First-principles data

orthorhombic Mo1 N1 (space group Pnma), Si_Mo defect, element-rich limits at μ_i = μ_i(pure element) or where a vacancy formation energy reaches zero, other compounds neglected
functional: PBEsol on r2SCAN geometries
remark: not checked against measurements; the perfect host can distort, which makes this less sure; may not be converged with the cell's size
solution energy (Mo-rich, Si from bulk Si): 1.59 eV
solution energy (N-rich, Si from bulk Si): 0.52 eV

gas-phase reaction AuMe(thf) → AuMe + THF, thf: tetrahydrofuran
functional: a collision-limit estimate on ωB97M(2)//PBE0-D3(BJ)
remark: not checked against measurements
log10 of an upper bound on the high-pressure rate constant in s⁻¹ (200 °C): 7.1
log10 of an upper bound on the high-pressure rate constant in s⁻¹ (300 °C): 8.9
log10 of an upper bound on the high-pressure rate constant in s⁻¹ (400 °C): 10.2

FeCp2 adsorbed on hydroxylated α-Al2O3(0001), with 15.3 bridging OH per nm², adsorbed without dissociation, 0.73/nm²
functional: rev-vdW-DF2//r2SCAN+rVV10
remark: not checked against measurements
adsorption energy (negative if bound): -0.62 eV

O-covered TiN(111) (1 ML O in the sites the next N layer would occupy), 1/3 of the O carrying H, reaction O-[C5H13O2Si]* + MoO2Cl2 → O-MoO2Cl* + [C5H13O2Si]Cl at a full inhibitor layer of trimethoxy(propyl)silane (bound by Si(nPr)(OMe)3 + H* → SiC5H13O2* + CH4O; 1.8 per nm²), 1.62 nm² surface unit cell
functional: rev-vdW-DF2//r2SCAN+rVV10
remark: not checked against measurements; a surface atom is drawn up, over an unknown barrier; other bonds change too
reaction energy (from the separated reactants to the adsorbed products): 0.37 eV
reaction energy (from the separated reactants to the separated products): 1.02 eV